Simulation summary

Calculations on PbSnO3 (C2/m) (-1.5% biaxial strain in the (001) plane) with r2SCAN+rVV10 yield a ΔE vs. the undeformed cell of 5.322 meV/atom and an average in-plane stress (σxx + σyy)/2 (tensile > 0) of -3.576 GPa.
With CHGNet 0.3.0 (machine-learned potential), we obtain for MnFe₃Ni₁₂ (No. 123) (+0.5% uniaxial strain along [110]) a ΔE vs. the undeformed cell of 0.101 meV/atom and a uniaxial stress σ (positive in tension) of 0.555 GPa.
Calculations on chalcopyrite ZnSnSb₂ (-1.5% uniaxial strain along [100]) with PBEsol yield a ΔE vs. the undeformed cell of 0.912 meV/atom and a uniaxial stress σ (positive in tension) of -0.618 GPa.
With PET-OMAD-S (machine-learned potential), we obtain for Zr5TaSi4 (P4/m) (+2.4% biaxial strain in the (001) plane, other dimensions held) a ΔE vs. the undeformed cell of 19.68 meV/atom and an average in-plane stress (σxx + σyy)/2 (tensile > 0) of 7.046 GPa.
With rVV10, we obtain for C₄H₄O₂ (No. 4) (+1% biaxial strain in the (001) plane) a ΔE vs. the undeformed cell of 0.090 meV/atom and an average in-plane stress (σxx + σyy)/2 (tensile > 0) of 0.138 GPa.
Calculations on SrCaPt₄Sb₄ (No. 99) (+3% biaxial strain in the (001) plane) with MACE-MPA-0 (machine-learned potential) yield a ΔE vs. the undeformed cell of 8.327 meV/atom and an average in-plane stress (σxx + σyy)/2 (tensile > 0) of 1.868 GPa.
Calculations on Ag₆SeO₆ (No. 148) (-2% biaxial strain in the (11-20) plane) with PET-OMat-S (machine-learned potential) yield a ΔE vs. the undeformed cell of 2.681 meV/atom and an average in-plane stress (σxx + σyy)/2 (tensile > 0) of -1.470 GPa.
With SevenNet-l3i5 (machine-learned potential), we obtain for Ru₃RhCo₆ (No. 156) (+4.5% uniaxial strain along [1-100], other dimensions held) a ΔE vs. the undeformed cell of 23.73 meV/atom and a uniaxial stress σ (positive in tension) of 12.79 GPa.
Calculations on Cs2NaScCl6 double perovskite (Fm-3m) (-1% biaxial strain in the (001) plane) with rSCAN yield a ΔE vs. the undeformed cell of 1.710 meV/atom and an average in-plane stress (σxx + σyy)/2 (tensile > 0) of -0.573 GPa.
Calculations on NbV₄Rh (No. 216) (-1.5% uniaxial strain along [001]) with PET-MAD-S 1.6 (machine-learned potential) yield a ΔE vs. the undeformed cell of 1.101 meV/atom and a uniaxial stress σ (positive in tension) of -1.617 GPa.
Calculations on RuAsSe (No. 4) (+1% biaxial strain in the (001) plane) with r2SCAN-L yield a ΔE vs. the undeformed cell of 3.222 meV/atom and an average in-plane stress (σxx + σyy)/2 (tensile > 0) of 3.017 GPa.
With PET-OMat-S (machine-learned potential), we obtain for Cu₆GaSb (No. 25) (+2.25% shear strain between [001] and [100]) a ΔE vs. the undeformed cell of 1.075 meV/atom and a shear stress τ of 1.109 GPa.
With PBEsol, we obtain for TiRuSi (Pnma) (+2% uniaxial strain along [010]) a ΔE vs. the undeformed cell of 1.982 meV/atom and a uniaxial stress σ (positive in tension) of 2.309 GPa.
With PET-OMat-S (machine-learned potential), we obtain for Ge₆SnSi₃C₆ (No. 6) (+2% biaxial strain in the (001) plane, other dimensions held) a ΔE vs. the undeformed cell of 11.77 meV/atom and an average in-plane stress (σxx + σyy)/2 (tensile > 0) of 6.297 GPa.
Calculations on Ba₂PtCu (No. 160) (-2.25% biaxial strain in the (0001) plane) with PET-OMat-S (machine-learned potential) yield a ΔE vs. the undeformed cell of 9.020 meV/atom and an average in-plane stress (σxx + σyy)/2 (tensile > 0) of -1.740 GPa.
With SevenNet-l3i5+D3(BJ) (machine-learned potential), we obtain for Cu2NbVO6 (R3) (-4.5% uniaxial strain along [0001], other dimensions held) a ΔE vs. the undeformed cell of 13.45 meV/atom and a uniaxial stress σ (positive in tension) of -9.352 GPa.